First-principles data

## BN (space group F-43m), Co on B's site, charge 0, spin 1, about Cs symmetry
DD-PBE0 on HSE06 geometries results
net spin on all the B atoms: 0.07 electrons
net spin on all the Co atoms: 1.61 electrons
net spin on all the N atoms: 0.32 electrons

## MgO (space group Fm-3m), B on Mg's site next to a vacancy of O, charge +2, spin 1/2, about Cs symmetry
r2SCAN on HSE06 geometries results
net spin on all the B atoms: 0.02 electrons
net spin on all the Mg atoms: 0.72 electrons
net spin on all the O atoms: 0.26 electrons

## zinc-blende SiGe, B on the Ge site neighboring interstitial F, an ordered alloy, charge -1, spin 1/2, about Cs symmetry
HSE results
remark: this charge is never the stable one; probably depends on the cell's size
net spin on all the B atoms: 0.00 electrons
net spin on all the F atoms: 0.04 electrons
net spin on all the Ge atoms: 0.59 electrons
net spin on all the Si atoms: 0.37 electrons